Calculated properties

Q: What does vdW-DF-C09 give for wurtzite BP in P63mc?
A: The Debye temperature (elastic) is 1049 K.
Experiment gives BP (F-43m) a Debye temperature of 985 K.

Q: What does PBEsol give for tetra-auricupride (AuCu)?
A: The Debye temperature (elastic) is 219.0 K.

Q: What does PBE give for YSc2GaN4 in P4/mmm?
A: The Debye temperature (elastic) is 685.9 K.

Q: What does PET-OMAD-S (machine-learned potential) give for B2 RuSi?
A: The Debye temperature (elastic) is 520.1 K.

Task: estimate the PET-OMat-S (machine-learned potential) result for Sn5GeSi2 in Cm.
Answer: Debye temperature (elastic) 251.0 K

Task: estimate the PET-OMAD-S (machine-learned potential) result for TlI-type TlCl in Cmcm.
Answer: Debye temperature (elastic) 97.85 K
In experiments on TlCl (Pm-3m), the Debye temperature is 124 K.

Task: estimate the optB86b-vdW result for Ni in Fm-3m.
Answer: Debye temperature (elastic) 492.5 K
As measured, it has a Debye temperature of 375 K (fcc).

Task: estimate the r2SCAN+rVV10 result for Pb2SnTiO6 in P4mm.
Answer: Debye temperature (elastic) 386.8 K